HfAl in Cmcm, orthorhombic, Vac_Hf center by RPBE + dilute-defect thermodynamics (remark: the same calculation in r2SCAN missed its lab check on diffusion in compounds) -> effective formation energy at 300 °C in the stoichiometric crystal 2.71 eV, Arrhenius formation energy at 300 °C in Al-rich material (0.2 at.% excess Al) 2.11 eV, Arrhenius formation energy at 300 °C in Hf-rich material (0.2 at.% excess Hf) 3.30 eV